We ran LAK on r²SCAN geometries on an O atom (bonded to 3 In and 1 Ga; 3.51 Å from the defect) at an O vacancy (charge +2; the missing O was bonded to 1 In and 2 Zn; nearest metals Zn at 2.2 Å, Zn at 2.3 Å, In at 2.4 Å, Zn at 3.1 Å and In at 3.1 Å) in amorphous phase of In-Ga-Zn-O with 2:1:3 cation stoichiometry (remark: such values missed their lab check; a learned potential made the glass) and found that its ¹⁷O quadrupolar coupling constant C_Q is -2.56 MHz. We ran PBE0-D3(BJ)//ωB97X-D3(BJ) on the gas-phase dissociative electron attachment e⁻ + Ir(acac)2 → Ir(acac) + acac⁻ (acac: acetylacetonato) (remark: not checked against measurements) and found that its E_th (thermochemical, 0 K) is 2.34 eV. We ran r²SCAN+rVV10 on the reaction Cl* + H* → HCl(g) (recombinative desorption) at the two atoms of one dimer (Si-Cl and Si-H) on H-terminated Si(001)-(2×1) apart from the reaction site, with one subsurface Sb atom directly below the reaction site (2.36 nm² surface cell) and found that its d(Cl–H) at the TS (bond formed) is 1.61 Å, its d(Si–H) at the TS (bond cleaved) is 1.73 Å, its d(Si–Cl) at the TS (bond cleaved) is 3.37 Å and its lower bound on ν_imag at the transition state is 614 cm-1. When a free-standing 0.44 nm thick (11-20) film of WC (P-6m2) (3 atomic layers, 300 K, current along [0001]) is calculated with RPBE on rescaled r²SCAN geometries (remark: not checked against measurements; functionals differ widely on its moments), the ballistic conductance per unit width is 6.72 G₀/nm, the ballistic conductance normalised to cross-sectional area is 1.18 ×10¹⁵ S/m², the specific ballistic conductance (G/A) divided by its bulk value is 5.17, the bulk-normalized conductivity (CRTA, same τ as bulk) is 4.11 and the percentage of ballistic conductance carried by majority-spin electrons is 46 %. When grain-boundary Mg in fcc Cu (Σ17 symmetric tilt, (410) plane, [001] axis) (Γ = 1/0.79 atoms/nm²) is calculated with RPBE (remark: only its sign in r2SCAN was checked against measurements), the Rice-Wang embrittlement energy per solute atom, signed negative for embrittlers and positive for cohesion enhancers, solute not redistributed after cleavage is 0.33 eV. We ran r²SCAN-D4/SMD//B3LYP-D4 on B–O scission by HF(aq) + H3O⁺(aq) in borosilicate glass modeled as the B(OH)2–OSi(OH)3 cluster (microsolvated by 3 additional H2O, c(preassociated etchant) = 1 mol/L, associative path) (remark: this method missed its lab check; in ωB97M-V/SMD it lies below a neighboring minimum, so is no barrier from that side) and found that its ΔG‡(TS2, H transfer) measured from the separated reactants at 25 °C is 3.7 kJ mol⁻¹. When CH3* → CH2* + H* on the Al-terminated RuAl(100) surface is calculated with optB88-vdW//rev-vdW-DF2 (remark: the same calculation in rev-vdW-DF2 missed its lab check), the transition-state energy relative to the adsorbed reactant is 2.04 eV. We ran ωB97M-V/SMD//B3LYP-D4 with no outer waters on the aqueous conversion of [Ti(C2H5O2)(OH)3] (distorted trigonal bipyramidal, singlet, ligand bound by 1 alcohol O and 1 alcohol OH, protonated at coordinated alcohol O) to [Ti(C2H5O2)(OH)3(H2O)2] (octahedral, singlet, ligand bound by 1 alcohol O, protonated at alcohol O) (balanced by liquid water; ligand, in any protonation state: ethylene glycol) (remark: not checked against measurements) and found that its standard Gibbs energy change at 25 °C is 31.6 kJ mol⁻¹. When an Al atom (in C4H10Al; bonded to 2 C, and to Ge of the surface) of reacted AlEt3 (split into C4H10Al (on Ge) and C2H5 (on Si)) on Si0.5Ge0.5(100)-(2×1), with one H on each dimer atom (coverage 0.82 per nm²) is calculated with HSE06 ΔSCF on r²SCAN+rVV10 geometries (remark: its lab check passed, but had no case like this; one random arrangement of the alloy; its calibration, in a metal, may not carry over; other products may be lower), the Al 2p3/2 core ionization energy (relative to the vacuum level of the surface with no adsorbate, calibrated using one experimental peak) is 77.89 eV. We ran r2SCAN on Si_{i} migration in anatase TiO2 (path: the lowest for long-range travel, charge +4) (remark: not checked against measurements) and found that its lowest principal value of the migration dipole tensor, P_saddle − ⟨P_ground⟩ with the ground state averaged over its orientations (positive when it dilates the lattice) is -4.4 eV, its intermediate principal component of the activation elastic dipole, saddle point minus orientation-averaged ground state (positive if it expands the crystal) is -3.4 eV and its ΔP_max, largest principal elastic dipole of the transition state after subtracting the orientation-averaged ground-state dipole (positive for dilatation of the crystal) is -0.3 eV. When an interstitial zinc atom (Zn_{i}) in ScAl7N8 (No. 8) (ordered alloy) is calculated with DD-RSH-CAM (remark: a charge may not be stable; a lower state may be missing; not converged with the cell's size; this method missed its lab check), the double acceptor level (−1/−2) above E_v is 5.81 eV and the double acceptor level (−1/−2) below E_c is 0.20 eV. When a Zn atom (with a share of the trapped electrons; neighbours O at 1.98, 2.04 and 2.07 Å; nearest metal Zn at 2.60 Å; 1.79 Å from the defect) at an O vacancy (charge 0; the missing O was bonded to 1 In and 3 Zn; nearest metals Zn at 1.8 Å, Zn at 1.8 Å, Zn at 1.8 Å, In at 2.2 Å and Zn at 3.1 Å) in amorphous indium zinc oxide with an atomic In:Zn ratio of 1:3 is calculated with LAK on r²SCAN geometries (remark: such values missed their lab check; a learned potential made the glass; includes a lasting rearrangement of the glass; the sign means little, as η is near 1), the ⁶⁷Zn C_Q is -11.9 MHz and the η (EFG) is 0.85. When an isolated system of one neutral xenon atom and one neutral mercury atom (lowest-energy state found, zero impact parameter, as a function of c.m. collision energy) is calculated with scalar-relativistic PBE0 (remark: not checked against measurements), the closest-approach distance at 1 eV is 2.722 Å, the closest-approach distance at 3 eV is 2.346 Å, the closest-approach distance at 10 eV is 1.953 Å, the closest-approach distance at 30 eV is 1.629 Å, the closest-approach distance at 100 eV is 1.309 Å and the closest-approach distance at 300 eV is 1.048 Å. When a C atom (in CF; bonded to F, and to O and Al of the surface) of reacted CF2 (split into CF (on Al and O) and F (on Al)) on clean (0001)-oriented α-Al2O3 surface (adsorption density 0.73 nm⁻²) is calculated with r²SCAN on r²SCAN+rVV10 geometries (remark: other products may be lower), the Bader charge on C in the ground state is 1.18 e. We ran ωB97M-V/SMD//B3LYP-D4 with 12 explicit outer waters plus a DLPNO-CCSD(T) correction found without them on the substitution step from [TeO(OH)5]⁻ to [Te(C3H2O4)(OH)5]⁻ in water (C3H4O4 consumed, H2O released) (ligand, in any protonation state: malonate) (remark: not checked against measurements, and ωB97M-V/SMD's mean absolute error on binding constants is 1.8 log units) and found that its log K_eq at 25 °C is -1.2. When the gas-phase reaction BiH2(NEtMe) → BiH3 + MeN=CHMe is calculated with ωB97M(2)//PBE0-D3(BJ) (remark: not checked against measurements), the ΔH_298K for the reaction is 49.3 kJ mol⁻¹. We ran LAK ΔSCF on r²SCAN geometries on the amorphous phase of In-Ga-Zn-O with 2:1:1 cation stoichiometry (pristine) (remark: such values missed their lab check; a learned potential made the glass) and found that its change in the mean binding-energy difference O 1s less Ga 2p (relative to crystalline β-Ga2O3, mean over 7 quenched samples) is -0.35 eV, its change in the mean binding-energy difference O 1s less Ga 2p (relative to crystalline β-Ga2O3, lowest of 7 quenched samples) is -0.46 eV, its change in the mean binding-energy difference O 1s less Ga 2p (relative to crystalline β-Ga2O3, highest of 7 quenched samples) is -0.24 eV, its run-to-run scatter (1σ, 7 melt-quench runs) of the change in average ΔE_B(O 1s − Ga 2p) is 0.07 eV, its change in the mean binding-energy difference O 1s less In 3d (relative to crystalline In2O3, mean over 7 quenched samples) is 0.02 eV and its change in the mean binding-energy difference O 1s less In 3d (relative to crystalline In2O3, lowest of 7 quenched samples) is -0.03 eV. We ran r2SCAN on a single interstitial Ru atom in a-Ir45Ta55 (initially placed in the largest voids and relaxed, averaged over sites) (remark: a learned potential made the glass) and found that its QTAIM charge of Ru at the equilibrium position is -0.77 e, its atomic volume of Ru at its relaxed site from Bader analysis is 16.7 Å³, its magnetic moment of Ru at its equilibrium site is 0.0 μ_B and its equilibrium distance between Ru and the closest atom is 2.48 Å. When the reaction O-Ru(C5H5)(CO)2* + H2O → O-Ru(OH)(CO)2* + CpH (co-reactant's ligand exchange; following O-H* + RuCpEt(CO)2 → O-Ru(C5H5)(CO)2* + C2H6; the grafted Ru is bonded to one O of the surface) on α-cristobalite SiO2(101) with 4.9 single silanols per nm² (1.63 nm² cell) is calculated with ωB97M-V//r²SCAN+rVV10 (remark: not checked against measurements), the reactant adsorption energy (negative if bound) is -0.65 eV, the energy change on going from the separated reactants to the separated products is 2.72 eV, the best-site reaction energy including product desorption, from separated reactants to separated products (best of the sites found) is 1.69 eV, the energy of reaction from isolated reactants to adsorbed products, before any product desorbs is 0.99 eV and the ΔE_des of the gaseous product is 1.73 eV. When polar orthorhombic (Pca21) HfO2 with Ti on 6.25% of the cation sites (stress-free, one quasi-random Hf30Ti2O64 cell, single domain, axis 1 the long one and 3 along the polarization as counted from fluorite) is calculated with HSE06 (remark: not checked against measurements), the piezoelectric coefficient e33 is -1.71 C/m², the piezoelectric coefficient e31 is -2.98 C/m², the piezoelectric coefficient e32 is -1.93 C/m², the piezoelectric coefficient e15 is -0.56 C/m² and the piezoelectric coefficient e24 is 0.46 C/m². When ZnEt2 adsorbed on a free sheet of graphene (adsorbed as the whole molecule, 0.77 per square nanometre) is calculated with r²SCAN+rVV10 (remark: not checked against measurements), the adsorption energy (negative if bound) is -0.50 eV. We ran rev-vdW-DF2 with HSE06 band edges on a gallium-for-zirconium substitution (GaZr) in HfZrO4 (No. 2) (chemically ordered alloy, elemental reservoirs (Δμ_i = 0 for all species)) (remark: not checked against measurements) and found that its defect formation energy at mid-gap is 6.05 eV and its q minimizing the formation energy E_f(q) at E_F = E_g/2 above the VBM is -1 e. We ran PBEsol on rescaled RPBE geometries on vacancy-trapped hydrogen in Fe (No. 229) (FM, H coordinated by 5 Fe) and found that its ZPE-uncorrected E_bind(H_i–vacancy) with attraction taken as positive is 0.72 eV and its vacancy trapping energy of interstitial hydrogen (ZPE from RPBE, positive if trapping is favorable) is 0.82 eV. When ZrO2:Ti (Pca2₁, Ti on 6.25% of cation sites) ((001) layer under equibiaxial strain of -2%, one Zr30Ti2O64 special quasi-random cell, domain-wall-free switching through Pbcm with oxygen displaced across the cation layers) is calculated with r²SCAN+rVV10, the mean anion–cation relative displacement is 0.672 Å and the average effective charge carried by an anion during switching is -1.96 e. When the gas-phase dissociative electron attachment e⁻ + Si(SiH3)Cl → SiCl⁻ + SiH3 is calculated with PBE0-D3(BJ)//ωB97X-D3(BJ) (remark: not checked against measurements), the E_th (thermochemical, 0 K) is 1.07 eV. We ran r2SCAN on a vacancy on the nitrogen sublattice (VN) in wurtzite AlN (total magnetization (μB): 0 for q = +1, 1 for q = 0) (remark: from an extrapolated curve; such barriers missed their lab check, and real ones can be far lower) and found that its classical barrier to electron trapping by the defect in charge state +1, from configuration-coordinate curves is 0.05 eV. We ran r2SCAN on the Σ9 (771)/(-5-57)[1-10] asymmetric tilt grain boundary in fcc Ag (remark: not checked against measurements; a lower structure may exist) and found that its work of separation relative to the crystal's relaxed free surfaces is 1.60 J/m². We ran r²SCAN+rVV10//rev-vdW-DF2 on CH2N* → HCN* + H* on the N-terminated ε-TaN(10-11) surface (remark: not checked against measurements) and found that its reaction energy E_rxn, non-interacting separate adsorbates is -0.77 eV. When [001](110) slip in NiAl (No. 221) (biaxially stretched by 2% in the plane) is calculated with LDA on r²SCAN geometries (remark: not checked against measurements), the unstable SFE with both in-plane and out-of-plane relaxation is 760 mJ/m². We ran HSE06 on N replacing O in the Ru(0001) / a-SiO2 / Ru(0001) stack with 1.1 O atoms per nm² in excess (interface 1, 1.2 Å from the electrode's outermost plane, site bonded to 1 Ru and 1 Si, 10.5×10¹³ /cm²) (remark: one site in one model; the defect moves or rebonds away from this site; run without spin; only its sign was checked against measurements) and found that its shift in electron barrier height (positive if the EWF increases) is -0.22 eV. We ran r2SCAN on the fluorine-arsenic pair (F_{i}–As_{Si}) in diamond cubic Si (defect charge of 0) (remark: such values missed their lab check; one k-point can split like atoms by about 0.3 eV; the frozen core may make Si's shifts 10 to 20% too large) and found that its initial-state ΔBE(Si 2p) vs. defect-free crystal (single atom at r = 0.4 Å from defect center) is 0.56 eV, its initial-state Si 2p core-level shift (CLS) in binding energy vs. pristine bulk, mean over 3 atoms 2.5 Å from the defect centre is -0.20 eV, its initial-state Si 2p core-level shift (CLS) in binding energy vs. pristine bulk, mean over 3 atoms 3.8 Å from the defect centre is 0.48 eV, its initial-state Si 2p core-level shift (CLS) in binding energy vs. pristine bulk, mean over 3 atoms 3.9 Å from the defect centre is -0.09 eV, its initial-state ΔBE(Si 2p) vs. defect-free crystal (single atom at r = 4.5 Å from defect center) is 0.07 eV and its initial-state Si 2p core-level shift (CLS) in binding energy vs. pristine bulk, mean over 3 atoms 4.6 Å from the defect centre is -0.12 eV. We ran r2SCAN on a regular Hf-O bond near the interface of amorphous HfO2 on amorphous In2O3 (2.0 Å into the amorphous HfO2 from interface 1, total charge 0, reaction: Hf-O + H2 → Hf-H + H-O) (remark: one path at one site in one model; an end point may not be fully relaxed; not checked against measurements) and found that its activation barrier in the forward direction is 1.36 eV.